formula & system & theory & remark & result \\
\hline
gas-phase oxidative addition RhCp + SiH2Cl2 → Rh(SiH2Cl)CpCl & - & collision theory for hard spheres 5 Å across & not checked against measurements; no saddle was found, and the real rate may be far lower; needs a change of spin, so may be far slower; may be far slower at low pressure & log10 of the upper-bound rate coefficient in cm³/(molecule·s) at the high-pressure limit (HPL) for the triplet route at 100 °C -9.6; log10 of the upper-bound rate coefficient in cm³/(molecule·s) at the high-pressure limit (HPL) for the triplet route at 200 °C -9.5; log10 of the upper-bound rate coefficient in cm³/(molecule·s) at the high-pressure limit (HPL) for the triplet route at 300 °C -9.5; log10 of the upper-bound rate coefficient in cm³/(molecule·s) at the high-pressure limit (HPL) for the triplet route at 400 °C -9.4 \\
vapor-phase conversion of TaI$_5$ and Al(CH$_3$)$_2$Cl into TaClI$_4$ and Al(CH$_3$)$_2$I by exchange of ligands & - & collision-limit rate theory on ωB97M-V//ωB97X-D3(BJ) & not checked against measurements; no saddle was found, and the real rate may be far lower & log10 of an upper bound on the high-pressure-limit rate coefficient in cm³ molecule⁻¹ s⁻¹ at 100 °C -9.6; log10 of an upper bound on the high-pressure-limit rate coefficient in cm³ molecule⁻¹ s⁻¹ at 200 °C -9.6; log10 of an upper bound on the high-pressure-limit rate coefficient in cm³ molecule⁻¹ s⁻¹ at 300 °C -9.6; log10 of an upper bound on the high-pressure-limit rate coefficient in cm³ molecule⁻¹ s⁻¹ at 400 °C -9.5 \\
the gas-phase oxidative addition Ir(hfac)(CO) + H2 → IrH2(hfac)(CO) & hfac: hexafluoroacetylacetonate & collision theory for hard spheres 5 Å across & not checked against measurements; no saddle was found, and the real rate may be far lower; may be far slower at low pressure & log10 of an upper bound on the high-pressure-limit rate coefficient in cm³ molecule⁻¹ s⁻¹ at 100 °C -8.8; log10 of an upper bound on the high-pressure-limit rate coefficient in cm³ molecule⁻¹ s⁻¹ at 200 °C -8.8; log10 of an upper bound on the high-pressure-limit rate coefficient in cm³ molecule⁻¹ s⁻¹ at 300 °C -8.7; log10 of an upper bound on the high-pressure-limit rate coefficient in cm³ molecule⁻¹ s⁻¹ at 400 °C -8.7 \\
vapor-phase conversion of TaCl$_5$ and AlI$_3$ into TaCl$_4$I and AlClI$_2$ by exchange of ligands & - & collision-limit rate theory on r²SCAN-D4//ωB97X-D3(BJ) & not checked against measurements; no saddle was found, and the real rate may be far lower & log10 of an upper bound on the high-pressure-limit rate coefficient in cm³ molecule⁻¹ s⁻¹ at 100 °C -9.9; log10 of an upper bound on the high-pressure-limit rate coefficient in cm³ molecule⁻¹ s⁻¹ at 200 °C -9.9; log10 of an upper bound on the high-pressure-limit rate coefficient in cm³ molecule⁻¹ s⁻¹ at 300 °C -9.8; log10 of an upper bound on the high-pressure-limit rate coefficient in cm³ molecule⁻¹ s⁻¹ at 400 °C -9.7 \\